Calculated properties

According to DFT-PBEsol, La2InO2 (I4/mmm) (+1.6% biaxial strain in the (001) plane, other dimensions held) (remark: doubtful: the average over energy may be far from the value at the Fermi level itself, and can even change the other way) has a density of states within about 0.2 eV of the Fermi level of 0.982 states/eV per atom.